First-principles data

Calculations on the gas-phase dissociation NbF5(NHMe2) → NbF5 + HNMe2 with B2GP-PLYP-D3(BJ)//ωB97X-D3(BJ) (remark: not checked against measurements) yield an energy required to break the bond at T = 0 K of 1.45 eV.

Calculations on the gas-phase dissociation MoO2(NH2)(iPr-amd) → MoO2(iPr-amd) + NH2 (iPr-amd: N,N'-diisopropylacetamidinato) with r2SCAN-D4//ωB97X-D3(BJ) (remark: not checked against measurements) yield an energy required to break the bond at T = 0 K of 2.80 eV.

With CCSD(T)//ωB97X-D3(BJ), we obtain for the gas-phase dissociation InBr3(NCMe) → InBr3 + MeCN (NCMe: acetonitrile) (remark: not checked against measurements) an energy required to break the bond at T = 0 K of 0.87 eV.

With CCSD(T)//ωB97X-D3(BJ), we obtain for the gas-phase dissociation SiCl(OMe)3 → SiCl(OMe)2 + OCH3 (remark: not checked against measurements) an energy required to break the bond at T = 0 K of 5.35 eV.

With PBE0-D3(BJ)//ωB97X-D3(BJ), we obtain for the gas-phase dissociation LaCl2(OtBu) → LaCl(OtBu) + Cl (remark: not checked against measurements) an energy required to break the bond at T = 0 K of 5.21 eV.

With r2SCAN-D4//ωB97X-D3(BJ), we obtain for the gas-phase dissociation BCl2(hfac) → BCl2 + hfac (hfac: hexafluoroacetylacetonato) (remark: not checked against measurements) an energy required to break the bond at T = 0 K of 5.26 eV.

With PBE0-D3(BJ)//ωB97X-D3(BJ), we obtain for the gas-phase dissociation PMe2(tBu) → PMe(tBu) + CH3 (remark: not checked against measurements) an energy required to break the bond at T = 0 K of 3.03 eV.

With ωB97M-V//ωB97X-D3(BJ), we obtain for the gas-phase dissociation Sb(OH)(OiPr)2 → Sb(OiPr)2 + OH (remark: not checked against measurements) an energy required to break the bond at T = 0 K of 3.82 eV.

With CCSD(T)//ωB97X-D3(BJ), we obtain for the gas-phase dissociation MgCp(SiH3) → MgCp + SiH3 (remark: not checked against measurements) an energy required to break the bond at T = 0 K of 2.64 eV.

Calculations on the gas-phase dissociation AlMe(NiPr2) → Al(NiPr2) + CH3 with CCSD(T)//ωB97X-D3(BJ) (remark: not checked against measurements) yield an energy required to break the bond at T = 0 K of 1.62 eV.

With B2GP-PLYP-D3(BJ)//ωB97X-D3(BJ), we obtain for the gas-phase dissociation As(NH2)(NHtBu)2 → As(NHtBu)2 + NH2 (remark: not checked against measurements) an energy required to break the bond at T = 0 K of 2.90 eV.

Calculations on the gas-phase dissociation LaCl2(OSiMe3) → LaCl(OSiMe3) + Cl with B2GP-PLYP-D3(BJ)//ωB97X-D3(BJ) (remark: not checked against measurements) yield an energy required to break the bond at T = 0 K of 5.22 eV.